Computed values

Calculations on HfSc₂Te₂ (space group #139) with r²SCAN+rVV10 yield a cell volume per atom of 26 A^3/atom.